Computed values

* OsOF₅(cr), molecular crystal, orthorhombic Pna2_1, primitive cell with 4 formula units: rev-vdW-DF2 mean r(Os–O) 1.692 angstrom, mean r(Os–F) 1.885 angstrom, closest intermolecular F···F contact 2.89 angstrom, shortest non-bonded F...O distance between molecules 2.94 angstrom, shortest non-bonded Os...F distance between molecules 3.52 angstrom